a-GaZnO (Ga:Zn = 1:5), metal with a share of the trapped electrons at interstitial H (charge -1; with two electrons trapped on metals); LAK ΔSCF on r²SCAN geometries (remark: not checked against measurements; a learned potential made the glass; some sites may ionize in a larger cell; most sites include a lasting rearrangement of the glass; most sites are probably less stable than at charge +1); scatter (1σ) of the core-level Zn 2p binding-energy shift (over 12 sites where that is Zn) 0.32 eV
a-InZnO (In:Zn = 1:3), metal atom (of those within 4 Å) whose 1s level changes most at interstitial H (charge +1); LAK ΔSCF on r²SCAN geometries (remark: not checked against measurements; a learned potential made the glass; some sites include a lasting rearrangement of the glass); scatter (1σ) of the core-level Zn 2p binding-energy shift (over 15 sites where that is Zn) 0.34 eV
amorphous InGaZnO4 of low density (5.53 g/cm³), metal atom (of those within 4 Å) whose 1s level changes most at interstitial H (charge +1); HSE06 ΔSCF on r²SCAN geometries (remark: not checked against measurements; a learned potential made the glass; some sites aren't minima in HSE06; some sites include a lasting rearrangement of the glass); scatter (1σ) of the core-level Zn 2p binding-energy shift (over 11 sites where that is Zn) 0.26 eV
amorphous indium gallium zinc oxide with an atomic ratio of In:Ga:Zn = 4:2:3, metal atom (of those within 4 Å) whose 1s level changes most at interstitial H (charge +1); r²SCAN ΔSCF (remark: not checked against measurements; a learned potential made the glass; some sites include a lasting rearrangement of the glass); scatter (1σ) of the core-level Zn 2p binding-energy shift (over 11 sites where that is Zn) 0.21 eV
amorphous indium gallium zinc oxide with an atomic ratio of In:Ga:Zn = 1:1:2, metal with a share of the trapped electrons at interstitial H (charge -1; with two electrons trapped on metals); r²SCAN ΔSCF (remark: not checked against measurements; a learned potential made the glass; some sites may ionize in a larger cell; some sites include a lasting rearrangement of the glass; most sites are probably less stable than at charge +1); scatter (1σ) of the core-level Zn 2p binding-energy shift (over 8 sites where that is Zn) 0.20 eV
amorphous indium gallium zinc oxide with an atomic ratio of In:Ga:Zn = 2:1:3, metal atom (of those within 4 Å) whose 1s level changes most at an O vacancy (charge +2); HSE06 ΔSCF on r²SCAN geometries (remark: not checked against measurements; a learned potential made the glass; some sites include a lasting rearrangement of the glass); scatter (1σ) of the core-level Zn 2p binding-energy shift (over 4 sites where that is Zn) 0.46 eV
amorphous indium gallium zinc oxide with an atomic ratio of In:Ga:Zn = 5:1:3, metal atom (of those within 4 Å) whose 1s level changes most at interstitial H (charge +1); LAK ΔSCF on r²SCAN geometries (remark: not checked against measurements; a learned potential made the glass; some sites aren't minima in HSE06; some sites include a lasting rearrangement of the glass); scatter (1σ) of the core-level Zn 2p binding-energy shift (over 6 sites where that is Zn) 0.18 eV
amorphous indium gallium zinc oxide with an atomic ratio of In:Ga:Zn = 1:3:2, metal atom (of those within 4 Å) whose 1s level changes most at an O vacancy (charge +2); r²SCAN ΔSCF (remark: not checked against measurements; a learned potential made the glass; most sites include a lasting rearrangement of the glass); scatter (1σ) of the core-level Zn 2p binding-energy shift (over 9 sites where that is Zn) 0.61 eV
a-InZnO (In:Zn = 1:2), metal with a share of the trapped electrons at interstitial H (charge -1; with two electrons trapped on metals); r²SCAN ΔSCF (remark: not checked against measurements; a learned potential made the glass; most sites may ionize in a larger cell; most sites are probably less stable than at charge +1); scatter (1σ) of the core-level Zn 2p binding-energy shift (over 4 sites where that is Zn) 0.26 eV
a-InZnO (In:Zn = 1:5), metal atom (of those within 4 Å) whose 1s level changes most at interstitial H (charge +1); r²SCAN ΔSCF (remark: not checked against measurements; a learned potential made the glass; most sites include a lasting rearrangement of the glass); scatter (1σ) of the core-level Zn 2p binding-energy shift (over 7 sites where that is Zn) 0.23 eV
amorphous In-Ga-Zn oxide (In:Ga:Zn = 10:1:1), metal atom (of those within 4 Å) whose 1s level changes most at interstitial H (charge +1); r²SCAN ΔSCF (remark: not checked against measurements; a learned potential made the glass); scatter (1σ) of the core-level Zn 2p binding-energy shift (over 5 sites where that is Zn) 0.17 eV
amorphous indium gallium zinc oxide with an atomic ratio of In:Ga:Zn = 1:3:6, metal atom (of those within 4 Å) whose 1s level changes most at an O vacancy (charge +2); r²SCAN ΔSCF (remark: not checked against measurements; a learned potential made the glass; some sites aren't minima in HSE06; some sites include a lasting rearrangement of the glass); scatter (1σ) of the core-level Zn 2p binding-energy shift (over 12 sites where that is Zn) 0.43 eV
amorphous Ga-Zn oxide (Ga:Zn = 2:1), metal atom (of those within 4 Å) whose 1s level changes most at an O vacancy (charge +2); r²SCAN ΔSCF (remark: not checked against measurements; a learned potential made the glass; some sites include a lasting rearrangement of the glass); scatter (1σ) of the core-level Zn 2p binding-energy shift (over 4 sites where that is Zn) 0.46 eV
a-GaZnO (Ga:Zn = 1:1), nearest metal to an H on metal at an O vacancy holding one H (charge +1); HSE06 ΔSCF on r²SCAN geometries (remark: not checked against measurements; a learned potential made the glass; some sites include a lasting rearrangement of the glass); scatter (1σ) of the core-level Zn 2p binding-energy shift (over 4 sites where that is Zn) 0.13 eV
a-GaZnO (Ga:Zn = 1:2), nearest metal to an H on metal at interstitial H (charge -1); LAK ΔSCF on r²SCAN geometries (remark: not checked against measurements; a learned potential made the glass; some sites include a lasting rearrangement of the glass; most sites probably have a lower form); scatter (1σ) of the core-level Zn 2p binding-energy shift (over 6 sites where that is Zn) 0.36 eV
amorphous indium gallium zinc oxide with an atomic ratio of In:Ga:Zn = 5:1:6, metal with a share of the trapped electrons at an O vacancy holding one H (charge -1; with two electrons trapped on metals); r²SCAN ΔSCF (remark: not checked against measurements; a learned potential made the glass; most sites may ionize in a larger cell; most sites are probably less stable than at charge +1); scatter (1σ) of the core-level Zn 2p binding-energy shift (over 5 sites where that is Zn) 0.19 eV
amorphous In-Ga-Zn oxide (In:Ga:Zn = 2:1:2), nearest metal to an H on metal at interstitial H (charge -1); HSE06 ΔSCF on r²SCAN geometries (remark: not checked against measurements; a learned potential made the glass; some sites include a lasting rearrangement of the glass; most sites probably have a lower form); scatter (1σ) of the core-level Zn 2p binding-energy shift (over 9 sites where that is Zn) 0.40 eV